DFT results

| crystal | symmetry | case | functional | result |
|---|---|---|---|---|
| Al₂Te₅ | #36 | - | rVV10 | formation energy per atom -0.30 eV per atom |
| Hg₂Li₂RbCsSe₄ | #35 | - | vdW-DF3-opt2 | formation energy per atom -0.90 eV per atom |
| Mg₃BeSeTeS₂ | #8 | +0.8% uniaxial strain along [010] | DD-r2SCANH+SOC | theoretical minimum direct band gap 4.135 eV |
| Sr₃SSe₂ | #164 | at 2 GPa | M05 | theoretical minimum direct band gap 4.833 eV |
| AlHfS | #129 | - | DFT-r2SCAN | c-axis resistivity–mean free path product 94.12 10⁻¹⁶ Ω m² |
| PtPd₃Si₂ | #122 | - | DFT-PBEsol | isotropic aggregate VS 2.317 km/s; Debye temperature (elastic) 314.4 K |
| Ga₂AgPd₂Y | #164 | - | PET-OMat-S (machine-learned potential) | G_VRH 30.35 GPa; polycrystalline Young's modulus (Hill) 82.43 GPa; elastic modulus C11 172.2 GPa; elastic modulus C12 88.48 GPa; elastic modulus C13 72.34 GPa; elastic modulus C33 102.3 GPa |
| erbium oxyfluoride | #129 | - | DFT-PBEsol | largest local spin magnetic moment μ_spin 2.861 μ_B |
| Ga₆InAs₅Sb₂ | #44 | +2% biaxial strain in the (001) plane, other dimensions held | PET-OMAD-S (machine-learned potential) | energy relative to the unstrained structure 7.521 meV atom⁻¹; mean in-plane stress σ∥ (positive = tensile) 2.289 GPa |
| LiCa2SbO | P4/mmm | - | TASK | direction-averaged hole mass mh (harmonic mean) 0.191 mₑ |
| MgZn₂BaSi₂O₈ | #147 | - | DFT-r2SCAN | electron effective mass 0.40 mₑ |
| InAg₅ | #189 | - | SG4 | formation energy per atom -0.06 eV per atom |